orthorhombic ordered Cd$_{0.2}$Zn$_{0.8}$Te$_{0.8}$Se$_{0.2}$ (Imm2)
functional: hybrid DFT (HSE06)
calculated E$_{gap}$: 1.89 eV

trigonal Ca$_{4}$Bi$_{2}$O$_{9}$ (P$\bar{3}$c1)
functional: r2SCAN+rVV10
calculated E$_{gap}$: 2.10 eV

tetragonal K$_{2}$CdSnTe$_{4}$ (I$\bar{4}$2m)
functional: hybrid DFT (HSE06)
calculated E$_{gap}$: 1.46 eV

monoclinic Ga$_{2}$Se$_{3}$
functional: hybrid DFT (HSE06)
calculated E$_{gap}$: 1.94 eV
experiment: band gap = 2.04 eV (β, 77 K, indirect, electroabsorption)

rhombohedral BiSc$_{16}$In$_{15}$O$_{48}$ (R3)
functional: r2SCANh
calculated E$_{gap}$: 3.63 eV

Ag2HgSnTe2S2 (C2, No. 5)
functional: hybrid DFT (HSE06)
calculated E$_{gap}$: 0.83 eV

YCoSn (Pnma)
functional: r2SCAN+rVV10
calculated E$_{gap}$: 0.00 eV

monoclinic Tb$_{2}$Ir$_{2}$In (C2/c)
functional: DFT (r2SCAN)
remark: 4f levels left out
calculated E$_{gap}$: 0.00 eV

rhombohedral Mg$_{3}$TeO$_{6}$ (R$\bar{3}$)
functional: DD-RSH-CAM with spin-orbit coupling
calculated E$_{gap}$: 7.23 eV

tetragonal Ba$_{23}$Sr$_{8}$LaO$_{32}$ (P4/mmm)
functional: r2SCAN0
calculated E$_{gap}$: 0.00 eV

cubic Ca$_{3}$AlN (Pm$\bar{3}$m)
functional: hybrid DFT (HSE06)
calculated E$_{gap}$: 0.00 eV

defect chalcopyrite ZnGa$_{2}$Te$_{4}$
functional: an optimally tuned hybrid with spin-orbit coupling
calculated E$_{gap}$: 1.70 eV
experiment: band gap = 1.35 eV (defect chalcopyrite, 298 K, structure assignment uncertain)

tetragonal HgBeSe$_{2}$ (I$\bar{4}$2d)
functional: G0W0 with spin-orbit coupling
calculated E$_{gap}$: 2.05 eV

hexagonal InAlSe$_{3}$ (P6$_{1}$)
functional: DFT (r2SCAN)
calculated E$_{gap}$: 2.18 eV

tetragonal KInTe$_{2}$ (I$\bar{4}$2d)
functional: hybrid DFT (HSE06)
calculated E$_{gap}$: 1.86 eV

rhombohedral Bi$_{8}$Se$_{9}$ (R$\bar{3}$m)
functional: HSE06 with spin-orbit coupling
calculated E$_{gap}$: 0.00 eV

orthorhombic ScPd$_{2}$ (Fddd)
functional: DFT (r2SCAN)
calculated E$_{gap}$: 0.00 eV

Rb2AgHg2Cl8 (C2/m)
functional: hybrid DFT (HSE06)
calculated E$_{gap}$: 1.67 eV

CdHfO3 (R-3)
functional: hybrid DFT (HSE06)
calculated E$_{gap}$: 4.60 eV

orthorhombic CaLu$_{2}$O$_{4}$ (Pnma)
functional: hybrid DFT (HSE06)
calculated E$_{gap}$: 5.34 eV

tetragonal Ga$_{2}$SiTe (I$\bar{4}$2d)
functional: hybrid DFT (HSE06)
calculated E$_{gap}$: 1.43 eV

NaBiO2 (C2/c)
functional: DD-RSH-CAM with spin-orbit coupling
calculated E$_{gap}$: 2.72 eV

tetragonal Ca$_{2}$ZnSi$_{2}$O$_{7}$ (P$\bar{4}$2$_{1}$m)
functional: r2SCAN+rVV10
calculated E$_{gap}$: 4.68 eV

LuTiO3Br (C2/m)
functional: hybrid DFT (HSE06)
calculated E$_{gap}$: 4.24 eV